Within derived from AMSET without the carriers' screening of phonons (r2SCAN's bands fitted to HSE06's, with spin-orbit coupling), and from the phonons' Boltzmann equation (r2SCAN), Rb2BaPb2UO9 (P-3c1) (temperature: 900, bands: hse06, carriers: electrons, doping: 19) is found to have a peak figure of merit with electrons at 900 K for the lattice scaled from 300 K of 0.19.
Within r2SCAN, BaLaScZrO6 (R3) is found to have a formation energy of -3.67 eV per atom.
Within r2SCAN+U, La3BiFe4O12 (R3) is found to have a volume of 12.2 Å³ per atom.
Mo2SiTeSe5 (P2) was studied in r2SCAN+rVV10, where its shear modulus equals 13 GPa and its Young's modulus equals 33 GPa.
Within HSE06, KBaBiUO7 (Imma) is found to have a calculated least direct gap of 2.67 eV, a density of 6.88 g/cm³ and an energy above competing phases of 19 meV/atom.
Rb7Th2PSe10 (Cm) was studied in r2SCAN+rVV10, where its density equals 4.53 g/cm³, its energy above competing phases equals 60 meV/atom and its cohesive energy equals 3.91 eV/atom.
Li4In3AlSi4 (P-43m) was studied in r2SCAN+rVV10, where its magnetic moment equals 0.00 μB per atom.
Within Boltzmann equation in PET-MAD, on a structure that the potential relaxed and DFT didn't, Pb2SnO6 (P42/mnm) (temperature: 300, grain: 50) is found to have a mean lattice thermal conductivity at 300 K by the Boltzmann equation in a learned potential of 13.43 W/(m K), a lattice thermal conductivity in its best direction at 300 K by the Boltzmann equation in a learned potential of 13.93 W/(m K), a lattice thermal conductivity in its worst direction at 300 K by the Boltzmann equation in a learned potential of 12.42 W/(m K), a ratio of the best direction's lattice thermal conductivity to the worst's at 300 K by the Boltzmann equation in a learned potential of 1.12, a mean lattice thermal conductivity with one isotope of each element at 300 K by the Boltzmann equation in a learned potential of 13.52 W/(m K) and a mean width of the phonons, as a share of their frequency, at 300 K by the Boltzmann equation in a learned potential of 1.36 %.